Computed values

- monoclinic Ag4Cu4Ti2SeS7 (Cm), middle impurity pair: DFT (LDA) (remark: doubtful: it includes the strain energy of another functional's geometry) E_int of the pair (< 0 for attraction) -0.026 eV
- tetragonal Mg25Mn2Se27 (I-4m2), middle impurity pair: HISS (remark: doubtful: it includes the strain energy of another functional's geometry) E_int of the pair (< 0 for attraction) 0.000 eV
- triclinic Sr2Cd11C13N26 (P-1), closely spaced impurity pair: optPBE-vdW (remark: doubtful: it includes the strain energy of another functional's geometry) E_int of the pair (< 0 for attraction) 0.020 eV
- Hf3ZrTiSe9Cl, sheet, middle impurity pair: DFT-HSE06 (remark: doubtful: it includes the strain energy of another functional's geometry) E_int of the pair (< 0 for attraction) 0.247 eV
- monoclinic Cd2Al7GeAs8S2 (Pm), closely spaced impurity pair: MACE-MPA-0 (machine-learned potential) (remark: doubtful: a label or description may not fit the structure that was computed) E_int of the pair (< 0 for attraction) 0.378 eV
- Mg2Ag2Ga2Se5I (Cc), far pair: DFT-HSE06 (remark: doubtful: it includes the strain energy of another functional's geometry) E_int of the pair (< 0 for attraction) -0.283 eV
- monoclinic Ti5NbNi6Ag3 (Cm), closely spaced impurity pair: rev-vdW-DF2 (remark: doubtful: it includes the strain energy of another functional's geometry) E_int of the pair (< 0 for attraction) 0.009 eV
- tetragonal LuTi7Co8 (I4/mmm), closely spaced impurity pair: SevenNet-l3i5 (machine-learned potential) E_int of the pair (< 0 for attraction) -0.307 eV